{"compound": "Si–N bond cleavage in Si(CH3)(NH2)2-NHSiH3 (a cluster model of SiCN) by F⁻ in aqueous solution", "system": "associative attack at 1 molar etchant, with 3 more water molecules included explicitly", "method": "LC-ωPBE-D3(BJ)/SMD//B3LYP-D4", "remark": "this method missed its lab check", "Gibbs energy of the reactant complex relative to the separated reactants (25 °C) [kJ/mol]": 27.2, "Gibbs energy of the first transition state relative to the separated reactants (Si-F forms, 25 °C) [kJ/mol]": 75.1, "Gibbs energy of the first intermediate relative to the separated reactants (adduct, 25 °C) [kJ/mol]": 66.6, "Gibbs energy of the second transition state relative to the separated reactants (H transfer, 25 °C) [kJ/mol]": 94.3, "Gibbs energy of the second intermediate relative to the separated reactants (adduct, 25 °C) [kJ/mol]": 85.2, "Gibbs energy of the product complex relative to the separated reactants (25 °C) [kJ/mol]": 65.6}
{"compound": "rearranged form of bare monoclinic HfO2(001), after replacing 5.7 O per nm² by S", "system": "1.05 nm² supercell", "method": "r2SCAN+rVV10", "remark": "a rebuilt layer, which a real surface needn't reach", "mean Bader charge (added S bonded to 2 Hf) [e]": -1.12, "mean S-Hf bond length (added S bonded to 2 Hf) [Å]": 2.459}
{"compound": "gas-phase dipolar dissociation e⁻ + AgCl(N2) → AgCl⁻ + N2⁺ + e⁻", "method": "PBE0-D3(BJ)//ωB97X-D3(BJ)", "remark": "not checked against measurements", "thermochemical threshold energy at 0 K [eV]": 14.72}
{"compound": "bond scission in adsorbed AlH2(N(CH3)2) yielding the adsorbates AlH2 and N(CH3)2 on the Mo(110) facet", "method": "RPBE//rev-vdW-DF2", "activation barrier from the adsorbed reactant [eV]": 0.46, "energy of the transition state relative to the gas-phase reactant [eV]": -1.52}